Calculated properties

- orthorhombic ZrTi<sub>2</sub>O<sub>6</sub> (Pnma, #62): HSE06 magnetization M 0.00 μB/atom
- monoclinic TlHfO(AsO<sub>4</sub>) (P2<sub>1</sub>/c, #14): r2SCAN magnetization M 0.00 μB/atom
- rhombohedral TaCN<sub>3</sub> (R-3c, #167): r2SCAN magnetization M 0.00 μB/atom
- hexagonal CsIr<sub>3</sub>O<sub>6</sub> (P6<sub>3</sub>/m, #176): r2SCAN (remark: the magnetic order is undecided) magnetization M 0.06 μB/atom
- cubic Ag<sub>2</sub>As<sub>2</sub>O<sub>7</sub> (Fd-3m, #227): r2SCAN (remark: the magnetic order is undecided) magnetization M 0.00 μB/atom
- NaCaYMgCo3Si3 (P4/nmm): r2SCAN+rVV10 magnetization M 0.00 μB/atom
- monoclinic BeV<sub>2</sub>F<sub>12</sub> (P2<sub>1</sub>, #4): r2SCAN+U+rVV10 magnetization M 0.00 μB/atom
- rhombohedral NaLi<sub>2</sub>Sr<sub>8</sub>Cu<sub>2</sub>Si<sub>4</sub>Cl<sub>5</sub> (R-3m, #166): HSEsol magnetization M 0.00 μB/atom
- monoclinic Cu<sub>2</sub>Ti<sub>5</sub>O<sub>12</sub> (P2<sub>1</sub>/c, #14): r2SCAN+U+rVV10 magnetization M 0.00 μB/atom
- monoclinic Ag<sub>15</sub>AuHg<sub>3</sub>In<sub>5</sub> (C2/m, #12): r2SCAN magnetization M 0.00 μB/atom
- monoclinic Lu<sub>2</sub>HfSnS<sub>6</sub> (Pm, #6): r2SCAN+rVV10 magnetization M 0.00 μB/atom
- trigonal cobalt dioxide (P-3c1, #165): r2SCAN+U+rVV10 magnetization M 0.00 μB/atom
- monoclinic PbSbF<sub>7</sub> (P2<sub>1</sub>, #4): r2SCAN magnetization M 0.00 μB/atom
- Au2HfIn (Fm-3m): r2SCAN magnetization M 0.00 μB/atom
- monoclinic K<sub>4</sub>ZnO<sub>3</sub> (Cc, #9): r2SCAN magnetization M 0.00 μB/atom
- Ba5Ta4O14 (Cmmm): r2SCAN (remark: the magnetic order is undecided) magnetization M 0.03 μB/atom
- NbWSi (P-62m): r2SCAN magnetization M 0.00 μB/atom
- monoclinic Cs<sub>6</sub>GaSb<sub>3</sub> (P2<sub>1</sub>/m, #11): r2SCAN+rVV10 magnetization M 0.00 μB/atom
- cubic Ni<sub>3</sub>Al<sub>3</sub>Si<sub>4</sub> (Im-3m, #229): r2SCAN magnetization M 0.00 μB/atom
- cubic Fe<sub>2</sub>In<sub>2</sub>O<sub>7</sub> (Fd-3m, #227): r2SCAN magnetization M 0.00 μB/atom
- TiV2Te3 (P6322): r2SCAN+D4 magnetization M 0.00 μB/atom
- cubic Cs<sub>6</sub>WO<sub>4</sub>TeF<sub>2</sub> (F-43m, #216): r2SCAN+rVV10 magnetization M 0.00 μB/atom
- cubic IrPd<sub>12</sub>Cu<sub>7</sub>Au<sub>12</sub> (Pm-3m, #221): r2SCAN magnetization M 0.00 μB/atom
- orthorhombic Pd<sub>38</sub>Zn<sub>6</sub>As (Amm2, #38): LDA magnetization M 0.00 μB/atom
- tetragonal LaRhPO (P4/nmm, #129): r2SCAN (remark: the magnetic order is undecided) magnetization M 0.09 μB/atom
- orthorhombic BaZn<sub>3</sub>Al<sub>2</sub> (Pnma, #62): r2SCAN magnetization M 0.00 μB/atom
- hexagonal Na<sub>3</sub>CoAu<sub>2</sub>Sn<sub>3</sub> (P-62m, #189): r2SCAN+rVV10 (remark: the magnetic order is undecided) magnetization M 0.00 μB/atom
- tetragonal InGa<sub>5</sub>Al<sub>2</sub>N<sub>8</sub> (I-4m2, #119): r2SCAN+rVV10 magnetization M 0.00 μB/atom
- monoclinic Al(TeO<sub>3</sub>)(OH) (P2<sub>1</sub>/m, #11): r2SCAN+D4 magnetization M 0.00 μB/atom
- orthorhombic BaMgSe<sub>2</sub> (Pnma, #62): r2SCAN magnetization M 0.00 μB/atom
- monoclinic Hf<sub>2</sub>N<sub>2</sub>Po (C2/c, #15): r2SCAN magnetization M 0.00 μB/atom
- rhombohedral In<sub>15</sub>Se<sub>14</sub> (R-3, #148): r2SCAN+rVV10 magnetization M 0.00 μB/atom